Calculated properties

Task: estimate the r2SCAN+rVV10 result for an O atom (bonded to H and C, and to 2 Ta of the surface) of intact adsorbed hexafluoroacetylacetone (enol) on bare Ta(110) (coverage 0.81 per nm²).
Answer: length of the O–H bond 0.98 Å, length of the O–C bond 1.47 Å, shortest O–Ta bond length to the surface 2.30 Å, d_max(O–Ta_surf) 2.44 Å and vertical offset Δz from the highest non-H atom of the pre-adsorption surface 1.9 Å

Q: What does r²SCAN give for a nearest-neighbor C_O–Mo_In pair in bixbyite indium oxide (Ia-3) (lowest formation energy configuration for each q) (remark: its two charges lie on unlike sites or axes; not checked against measurements)?
A: The trap level E_t − E_v (3+/+) is 1.01 eV, the pressure coefficient of the (+3/+1) transition level relative to the valence band maximum is -20 meV/GPa and the rate of change with pressure of E_C − E_T for the (+3/+1) level is 53 meV/GPa.

Q: What does HSE06 give for an added O atom (bonded to 1 H at 0.96 Å and 1 Si at 1.66 Å with an angle of 117°; 0.8 Å into the amorphous SiO2 from the Si0.75Ge0.25/SiO2 interface at the channel's lower face) at a Si dangling bond (backed by two Ge and one Si) with added OH (charge 0; 0.3 Å into the amorphous SiO2 from the Si0.75Ge0.25/SiO2 interface at the channel's lower face) in a stack of HfO2/SiO2 on Si0.75Ge0.25(001) strained to Si (remark: one small model of the interface; the alloy is an ordered stand-in)?
A: The IAO-derived net atomic charge q(O) in the ground state is -0.80 e.

Q: What does DD-RSH-CAM give for Sb on La's site in cubic La2O3 (Ia-3) (on the 8a site with 6 O neighbours at a mean 2.45 Å)?
A: The max. stable charge state q is 2 e and the lowest value of q among the stable charge states is -2 e.